Computed values

bare amorphous InGaZnO4, surface Zn atom (bonded to 3 O, and to O of the adsorbate; 1.6 Å below the adsorbate-free surface's top heavy atom) beside intact adsorbed Si(OEt)4, coverage 0.86 per nm² by PBEsol ΔSCF on r2SCAN+rVV10 geometries (remark: its lab check passed, but had no case like this; one small patch, and a learned potential made the glass; at best metastable, as a reacted form is lower) => EB(Zn 2p3/2) − EB(substrate Zn 2p3/2) 0.18 eV